Computed values

Calculations on D022 Ga$_{3}$Ta with PET-OMAD-S (machine-learned potential) yield a lowest optical phonon frequency at Γ (imaginary shown as negative) of 95.46 cm-1.

Calculations on Hf$_{3}$N$_{5}$V$_{2}$ in R$\bar{3}$m, No. 166 with SevenNet-0 (machine-learned potential) yield a lowest optical phonon frequency at Γ (imaginary shown as negative) of 62.19 cm-1.

Calculations on tricalcium diphosphide in P$\bar{3}$m1, No. 164 (uniaxial strain ∥ [11$\bar{2}$0]: -1%) with GGA-PBEsol yield a lowest optical phonon frequency at Γ (imaginary shown as negative) of 140.3 cm-1, a mean clamped-ion dielectric constant of 7.707 and a n$_{avg}$ (long-wavelength limit, mean over directions) of 2.776.

Calculations on ordered Si$_{0.5}$Sn$_{0.5}$ in Pmma, No. 51 with GFN1-xTB (tight binding) yield a lowest optical phonon frequency at Γ (imaginary shown as negative) of 20.20 cm-1.

Calculations on Ge$_{3}$Si$_{5}$Sn$_{4}$ in Cm, No. 8 with SevenNet-l3i5 (machine-learned potential) yield a lowest optical phonon frequency at Γ (imaginary shown as negative) of 39.88 cm-1.

With rev-vdW-DF2, we obtain for platinum monogermanide in P6$_{3}$mc, No. 186 a lowest optical phonon frequency at Γ (imaginary shown as negative) of 37.06 cm-1.

With GGA-PBE, we obtain for wurtzite indium monoarsenide a lowest optical phonon frequency at Γ (imaginary shown as negative) of 38.12 cm-1.

With SevenNet-l3i5 (machine-learned potential), we obtain for LiAl in Fd-3m (on the lattice of LiGa) a lowest optical phonon frequency at Γ (imaginary shown as negative) of 246.6 cm-1.

Calculations on tungstia in Pm$\bar{3}$m, No. 221 with rSCAN yield a lowest optical phonon frequency at Γ (imaginary shown as negative) of -270.3 cm-1.

With SevenNet-0 (machine-learned potential), we obtain for AlCo in R-3m a lowest optical phonon frequency at Γ (imaginary shown as negative) of 224.1 cm-1.

Calculations on Re$_{2}$Zn in I4/mmm, No. 139 with GGA-PBEsol yield a lowest optical phonon frequency at Γ (imaginary shown as negative) of 186.5 cm-1.

With SevenNet-0+D3(BJ) (machine-learned potential), we obtain for ClNZn$_{2}$ in P3m1, No. 156 (+3% biaxial (0001) strain at constant perpendicular cell length) a lowest optical phonon frequency at Γ (imaginary shown as negative) of 62.45 cm-1.

Calculations on PbSSnTe in P4/mmm, No. 123 with optB88-vdW yield a lowest optical phonon frequency at Γ (imaginary shown as negative) of -124.0 cm-1.

With PBE+D3, we obtain for elemental selenium in P3$_{1}$21, No. 152 (pressure: 1.5 GPa) a lowest optical phonon frequency at Γ (imaginary shown as negative) of 130.8 cm-1.

With PET-MAD-S 1.6 (machine-learned potential), we obtain for a two-dimensional crystal of ordered W$_{0.5}$Mo$_{0.5}$Te$_{2}$ (strained +0.8% along both in-plane axes) a lowest optical phonon frequency at Γ (imaginary shown as negative) of 65.40 cm-1.

With GGA-PBEsol, we obtain for F$_{6}$Na$_{2}$Ni in Fm$\bar{3}$m, No. 225 a lowest optical phonon frequency at Γ (imaginary shown as negative) of -97.30 cm-1.

Calculations on Cu$_{2}$Ni in I4/mmm, No. 139 ((001) in-plane biaxial strain of +1.6%) with GGA-PBE yield a lowest optical phonon frequency at Γ (imaginary shown as negative) of 160.2 cm-1.

Calculations on N$_{4}$PSc$_{5}$ in R$\bar{3}$m, No. 166 with MACE-MPA-0 (machine-learned potential) yield a lowest optical phonon frequency at Γ (imaginary shown as negative) of 114.7 cm-1.

Calculations on WTiC2 in P-6m2 with PET-OMat-S (machine-learned potential) yield a lowest optical phonon frequency at Γ (imaginary shown as negative) of 232.5 cm-1.

With GGA-PBEsol, we obtain for CuLiNa$_{2}$Se$_{2}$ in P$\bar{6}$m2, No. 187 ((0001) in-plane biaxial strain of -1%) a lowest optical phonon frequency at Γ (imaginary shown as negative) of 59.93 cm-1.

With GGA-PBEsol, we obtain for Hf$_{2}$Ni in Fm$\bar{3}$m, No. 225 a lowest optical phonon frequency at Γ (imaginary shown as negative) of 151.0 cm-1.

With MACE-MPA-0 (machine-learned potential), we obtain for N$_{2}$ScY in P4/mmm, No. 123 ([001]–[110] shear strain: +3.6%) a lowest optical phonon frequency at Γ (imaginary shown as negative) of -94.94 cm-1.

With SevenNet-0 (machine-learned potential), we obtain for ordered AlAs$_{0.75}$Sb$_{0.25}$ in R3m, No. 160 (pressure: 4 GPa) a lowest optical phonon frequency at Γ (imaginary shown as negative) of 43.47 cm-1.

With GGA-PBE, we obtain for 2H-carborundum (uniaxial strain ∥ [1$\bar{1}$00]: -3%) a lowest optical phonon frequency at Γ (imaginary shown as negative) of 253.7 cm-1 and a mean clamped-ion dielectric constant of 7.056. Measurements on unstrained SiC (2H, P63mc) find an electronic permittivity of 6.84 (along c).